Simulation summary

Task: estimate the HSE06 result for an O vacancy with added 2 H near the interface of HfO2/SiO2 on Si(001) (model 2) (0.0 Å below the upper SiO2/Si(001) interface (interface 1), in the Si) (remark: one site in one model; not checked against measurements).
Answer: passivation energy relative to H2 molecules (negative if exothermic) with the Fermi level at Si midgap -0.21 eV

Task: estimate the HSE06 result for H-decorated O vacancy near the interface of amorphous SiO2 on amorphous InGaZnO4 (interface model 2) (z = 0.5 Å into amorphous InGaZnO4, with z = 0 at interface 2) (remark: one site in one model; the defect moves or rebonds away from this site; a lower structure may be missing; the passivant doesn't stay bonded at the defect; includes a wider rearrangement of the stack; not checked against measurements).
Answer: passivation reaction energy at the midgap Fermi level of amorphous InGaZnO4, chemical potential set by H2 molecules (negative if exothermic) -1.13 eV

Q: What does r2SCAN give for a Si dangling bond (backed by three Si, a model of the Pb1 centre) with added H near the interface of SiO2 on Si(001) (model 2) (1.1 Å into the Si from interface 2) (remark: one site in one model; a lower structure may be missing; the same calculation in HSE06 missed its lab check)?
A: The passivation energy relative to H2 molecules (negative if exothermic) with the Fermi level at Si midgap is -0.99 eV.

Q: What does HSE06 give for a regular As–As bond with an extra H near the interface of As-terminated In0.5Ga0.5As(001) capped by Al2O3 (in In0.5Ga0.5As, 1.2 Å from the lower As-terminated In0.5Ga0.5As(001)/Al2O3 interface (no. 2)) (remark: one site in one model; a lower state of another sort isn't counted; the passivant doesn't stay bonded at the defect; not checked against measurements)?
A: The ΔE(passivation) with H2 molecules as the source or sink of atoms, for ε_F at midgap in In0.5Ga0.5As (negative values exothermic) is -0.48 eV.

Task: estimate the HSE06 result for Si on Ga's site with added H near the interface of pseudomorphic Al0.25Ga0.75N on GaN(0001) (4.2 Å into the Al0.25Ga0.75N from interface 1, the Ga face, (0001), of GaN against Al0.25Ga0.75N) (remark: one site in one model; the passivant doesn't stay bonded at the defect; its depth differs with its charge; not checked against measurements).
Answer: ΔE(passivation) with H2 molecules as the source or sink of atoms, for ε_F at midgap in GaN (negative values exothermic) 1.04 eV

Task: estimate the HSE06 result for a C vacancy with added 3 H near the interface of SiO2 on the polar faces of 4H-SiC (3.8 Å into the 4H-SiC from interface 1, the Si face, (0001), of 4H-SiC against SiO2) (remark: one site in one model; not checked against measurements).
Answer: reaction energy ΔE for passivation with H2 molecules as the atom reservoir (ΔE < 0 if exothermic, E_F at midgap in 4H-SiC) -0.79 eV